Task: estimate the PET-MAD-S 1.6 (machine-learned potential) result for Sc3PTe in P21/m (remark: without LO-TO splitting).
Answer: top optical phonon 355 cm⁻¹

Q: What does HSE06 give for a thin film exposing the (010) face of Mg2NiGa3 (about 8 Å thick (on the ordered crystal's own axes), with Li for the outermost Mg)?
A: The calculated band gap is 0.00 eV.

Q: What does PET-OMat-S (machine-learned potential) give for a germanium-for-nickel substitution (Ge_Ni) in FeNi2S4 in I41/amd (1 in 8)?
A: The substitution energy is 0.48 eV.

Task: estimate the HSE12s result for a tin-for-titanium substitution (Sn_Ti) in CuTi2Te4 in I41/amd (1 in 8) (remark: doubtful: the cells may be in different spin or electronic states, so their differences needn't come from the stated change).
Answer: net spin moment of the cell 4.61 μB and largest spin moment on one atom 0.989 μB

Q: What does r2SCAN+D3(BJ) give for Sb2Te3 in C2/m?
A: The calculated band gap is 0.31 eV.
In experiments on Sb2Te3 (tetradymite, R-3m), the band gap is 0.3 eV (298 K).

Q: What does PBEsol give for an arsenic-for-selenium substitution (As_Se) (site 2 of 2) in ordered In2S1.5Se1.5 in C2 (1 in 9)?
A: The density of states within about 0.4 eV of the Fermi level is 0.303 states/eV per atom.

Task: estimate the r2SCAN result for a lanthanum-for-strontium substitution (La_Sr) in Sr2FeAuO6 in R-3 (1 in 6) (remark: not the ground state).
Answer: lattice constant a 5.643 Å, lattice constant c 13.49 Å, mean distance from the doped site to its 9 nearest neighbours 2.627 Å and change in volume per atom 0.849 %

Task: estimate the HISS result for a thin film exposing the (100) face of SrTeO4 (about 8 Å thick, with Se for the outermost O).
Answer: electron affinity 4.47 eV

Task: estimate the HSE06 result for the (110) surface plane of YScAgCu in F-43m (9.7 Å film).
Answer: calculated band gap 0.00 eV

Q: What does MS-PBEl give for a molybdenum-for-tantalum substitution (Mo_Ta) in Ta2Si in I4/mcm (1 in 16)?
A: The density of states within about 0.4 eV of the Fermi level is 0.599 states/eV per atom.

Task: estimate the MACE-MPA-0 (machine-learned potential) result for the (101) surface plane of V5MoMn4 in P4/mmm (5.6 Å film).
Answer: surface energy 3.03 J/m²

Task: estimate the HSE03+SOC result for the (110) surface plane of TaWCr2 in Fm-3m (8.6 Å film).
Answer: calculated band gap 0.00 eV